Simulation summary

bare W(110) surface, surface W atom (bonded to 10 W, and to Cl of the adsorbate; level with the adsorbate-free surface's top heavy atom; one of 3 alike) beside reacted SiMe3Cl (split into C3H9Si (on W) and Cl (on W)), adsorbed at an areal density of 0.88/nm² by r2SCAN on r2SCAN+rVV10 geometries (remark: other products may be lower) -> Bader charge on W in the ground state 0.09 e, net Bader charge of the core-ionized tungsten atom, core-hole charge included -0.47 e